a-SiO₂ with 4.1 F/nm², etch step (*O)SiF3 + CF3(g) → *O• + SiF3(CF3)(g) (CF3• breaking the last Si-O back bond, from the Si side; once the site has reacted with 2 HF), one Si at the site coordinated before the step to F at 1.56, 1.57 and 1.57 Å and O at 1.60 Å, 1.45 nm² simulation cell by RPBE//r2SCAN+rVV10 (remark: r2SCAN+rVV10 missed its lab check on barriers; a lower path may exist; one patch of a glass that a learned potential made; one site of one small amorphous model; other bonds change too; semilocal DFT tends to lower or remove radicals' barriers; the surface is metastable, as it has a lower form) => reverse activation energy from the adsorbed products 0.55 eV, overall energy barrier, desorption included (largest energy rise from any state to any later state) 3.12 eV
near-interface O vacancy in HfO₂/SiO₂/strained Si₀.₇₅Ge₀.₂₅(001) (in-plane lattice constant of Si), 0.7 Å into the amorphous SiO2 from interface 1, the upper (001) face of Si0.75Ge0.25 against SiO2, total charge 0, reaction: Si-Si + HF → Si-F + H-Si by r2SCAN+rVV10 (remark: one path at one site in one model; the products have a lower arrangement; not checked against measurements) => back-reaction barrier, E_b,rev 2.72 eV, E_FS − E_IS -1.63 eV
adsorbate-free m-ZrO₂(001), etch step *OH + *OH → *O + H2O(g) (H2O forming from OH and a neighbouring OH; once the site has reacted with 2 HBr), 1.07 nm² supercell by rev-vdW-DF2//r2SCAN+rVV10 (remark: not checked against measurements; a higher saddle may lie on the way; the initial surface may have a lower form; the product is barely a minimum; the saddle covers only a later part of the step; the saddle covers only part of the step; the surface is metastable, as it has a lower form) => reverse activation energy from the adsorbed products 0.01 eV
β-Si3N4(0001) with 6.0 NH2 and 6.0 NH per nm², etch step (*N)2(*NH)Ti(NH2) + HF(g) + H2O(g) → (*N)2(*NH)TiF + H2O(g) + NH3(g) (HF replacing NH2, with H2O as the proton's relay; Ti in place of the reacting Si atom), 1.50 nm² cell by rev-vdW-DF2//r2SCAN+rVV10 (remark: r2SCAN+rVV10 missed its lab check on barriers; a higher saddle may lie on the way) => reverse activation energy relative to the adsorbed products 0.80 eV
fluorinated anatase TiO₂ (001) surface bearing 4.7 terminal F/nm², etch step HBr(g) → Br (on 1 Ti) + H (on 1 O), with the surface's Ti-F formed (HBr splitting its H-Br bond, starting over Ti and O), 1.28 nm² supercell by r2SCAN+rVV10 (remark: not checked against measurements; a higher saddle may lie on the way; the saddle covers only a later part of the step; the saddle covers only part of the step) => transition-state energy relative to the final state, E_TS − E_FS 0.75 eV
Ru(0001)-(2×2)-O surface (0.25 ML, hcp sites), reaction InMe3 → InMe2* + Me* (dissociative adsorption), 1.01 nm² supercell by rev-vdW-DF2//r2SCAN+rVV10 (remark: r2SCAN+rVV10 missed its lab check on barriers; a barrierless path may exist; a higher saddle may lie on the way; the saddle covers only a later part of the step; the saddle covers only part of the step; the saddle may be that of another motion) => reverse barrier height E_b,rev 0.22 eV
O vacancy in the vicinity of the a-SiO₂/a-La₂O₃ interface, 2.4 Å into the amorphous La2O3 from interface 1, total charge 0, reaction: the O vacancy + H2 → 2 H on its cations by r²SCAN (remark: one path at one site in one model; a doubtful saddle; no saddle lies above both ends; a lower spin state wasn't relaxed; not checked against measurements) => back-reaction barrier, E_b,rev 1.66 eV
GaN(0001) with Cl at three quarters of a monolayer relative to the top Ga layer, etch step *GaCl + *N + HF(g) + H2O(g) → *GaCl-F + *N-H + H2O(g), where F is shared with Ga and Ga (HF splitting its H-F bond over GaCl and N, with H2O as the proton's relay), four-coordinate nitrogen site, initial bond distances to gallium 1.93, 1.94, 1.95 and 1.98 Å, 1.05 nm² cell by rev-vdW-DF2//r2SCAN+rVV10 (remark: not checked against measurements; a higher saddle may lie on the way; other bonds change too; the polar slab has an unscreened field; the product isn't quite the equation's; the saddle covers only a later part of the step; the saddle covers only part of the step) => reverse activation energy from the adsorbed products 0.92 eV
hydroxylated wurtzite ZnO(10-10), with 3.0 terminal OH, 3.0 bridging OH and 3.0 H2O per nm², etch step *Zn + *OH + HF(g) + HF(g) → *Zn-F + HF(g) + H2O(g) (HF turning OH into H2O, with a second HF as the proton's relay), cell area 1.34 nm² by RPBE//r2SCAN+rVV10 (remark: not checked against measurements; a barrierless path may exist; a higher saddle may lie on the way; the saddle covers only a later part of the step; the saddle covers only part of the step) => reverse activation energy relative to the adsorbed products 0.36 eV
a Ga dangling bond (backed by three N) near the interface of HfO2 on GaN(0001), 0.7 Å into the GaN from interface 1, the Ga face, (0001), of GaN against HfO2, total charge 0, reaction: Ga• + NH3 → Ga-NH2 + H by HISS (remark: one path at one site in one model; the released atom ends up bonded, not free; the path may cross electronic states; an end point may not be fully relaxed; may include a change elsewhere in the stack; more than one step, with one saddle converged; the products have a lower arrangement; the end differs between HSE06 and r2SCAN; not checked against measurements) => back-reaction barrier, E_b,rev 1.11 eV
O vacancy near the SiO₂/GaN interface, polar faces of GaN, 6.1 Å into the amorphous SiO2 from interface 1, the Ga face, (0001), of GaN against SiO2, total charge 0, reaction: Si-Si + a free H atom → Si• + H-Si, or a bridge of H by RPBE (remark: one path at one site in one model; a doubtful saddle; no saddle lies above both ends; not checked against measurements) => back-reaction barrier, E_b,rev 1.63 eV
Ge(110), with one F on each top Ge atom, etch step (*Ge)GeF3 + *Ge-F → *Ge + *Ge + GeF4(g) (GeF4 leaving, with a neighbour's F; once the site has reacted with 2 F2), 1.36 nm² cell by HSE06-D3(BJ)//r2SCAN+rVV10 with a ωB97M-V cluster correction (remark: r2SCAN+rVV10 missed its lab check on barriers; may include the relief of strain in an etched pit; other bonds change too) => reverse activation energy relative to the adsorbed products 0.25 eV
hydroxylated β-Ga₂O₃ substrate, (010) face, OH site density 5.8 nm^-2 (terminal) and 5.8 nm^-2 (bridging), reaction O-In(NMe2)2* + H2O → O-In(NMe2)(OH)* + HNMe2 (co-reactant's ligand exchange; following O-H* + In(NMe2)3 → O-In(NMe2)2* + HNMe2; the grafted In is bonded to one O and two OH of the surface), 1.37 nm² supercell by r2SCAN+rVV10 (remark: this method missed its lab check on barriers; a barrierless path may exist; a higher saddle may lie on the way; the saddle covers only a later part of the step; the saddle covers only part of the step) => reverse activation energy from the adsorbed products 0.01 eV
clean a-HfO₂, etch step *HfBr + HBr(g) → *HfBr-Br + H (on 1 O) (HBr splitting its H-Br bond; once the site has reacted with 1 HBr), 1.19 nm² supercell by RPBE//r2SCAN+rVV10 (remark: not checked against measurements; a barrierless path may exist; a lower path may exist; one patch of a glass that a learned potential made; the product is barely a minimum) => transition-state energy relative to the final state, E_TS − E_FS -0.03 eV
regular aluminum–oxygen bond near the interface of Al₂O₃ on germanium(001), 0.9 Å into the amorphous Al2O3 from interface 1, the upper (001) face of Ge against Al2O3, total charge 0, reaction: Al-O + HF → Al-F + H-O by r²SCAN (remark: one path at one site in one model; a route with other bond changes is lower; the end is hardly a minimum; not checked against measurements) => back-reaction barrier, E_b,rev 0.01 eV
a Ge dangling bond (backed by three Ge) near the interface of HfO2 on Ge(001), 0.7 Å into the Ge from interface 2, the lower (001) face of Ge against HfO2, total charge 0, reaction: Ge-H + HF → Ge-F + H2 by r²SCAN (remark: one path at one site in one model; an end point may not be fully relaxed; more than one step, with one saddle converged; HSE06 and r2SCAN have different tops; not checked against measurements) => back-reaction barrier, E_b,rev 1.12 eV